r2SCAN+rVV10 gives the reaction Hf-O + HBr → Hf-Br + H-O of one molecule with one Hf-O bond in amorphous HfAl2O5 (at one 2.07 Å bond picked as typical, with the attacked Hf bonded to 7 O, and the leaving O to 1 Al and 2 Hf at angles of 109° and 114° to the bond, before the molecule comes) (remark: a learned potential made the glass) a net atomic charge on the attacked Hf (Bader) of 2.65 e and a net Bader charge on the departing O of -1.41 e.
PBEsol gives the band of the C-H stretch of CH bonded to two C and O (one mode per cell) at the reacting site before the step O-AlMe(OiPr)* + H2O → O-Al(OH)(OiPr)* + CH4 (earlier: AlMe2(OiPr) monomer binds at O-H and loses Me as CH4) on amorphous InGaZnO4 surface model (OH coverage = 6.9 nm⁻²) (lateral cell size 1.2 nm²) (remark: one small patch, and a learned potential made the glass) an average bond length for the stretching mode of 1.109 Å.
TASK on r2SCAN geometries gives 4H-SiC (P63mc) with Ti on 1.56% of the C sites (7.6×10²⁰ cm⁻³) (periodic array of neutral dopants, site beside 4 Si (quasi-cubic), at the undoped r2SCAN lattice, site symmetry m, no spin-orbit coupling) (remark: not checked against measurements) a number of delocalized host-band carriers per dopant atom of 0.00.
rev-vdW-DF2 on r2SCAN+rVV10 geometries gives the reaction Si-O + NH3 → Si-NH2 + H-O of one molecule with one Si-O bond in amorphous TiSi2O6 network (reaction at the bond whose TS lies lowest of those examined) (remark: barely checked against measurements; a learned potential made the glass; probably about 0.2 eV too low, to judge by coupled cluster on molecules; the search is unsure in glasses with a metal; includes the molecule's move from another atom, where it may react more easily) an activation energy E_a from the lowest-energy pre-reaction state at the bond of 0.97 eV.